When I abstraction from CH3CH2I* to give C2H5* and I* on Ru(0001) bearing 1.3 PhEt per nm² (1.59 nm² cell, PhEt: ethylbenzene) is calculated with RPBE//rev-vdW-DF2 (remark: the clean surface's cell may differ in width), the energy of the transition state less that on the clean surface, both relative to the gas is 0.64 eV.

We ran RPBE//rev-vdW-DF2 on the reaction N2H4* → NH2NH* + H* on Rh(211) precovered with 1.7 (Cp) per nm² (1.78 nm² cell) (remark: the search may have missed a lower arrangement of the layer; the clean surface's cell may differ in width) and found that its energy of the transition state less that on the clean surface, both relative to the gas is 0.29 eV.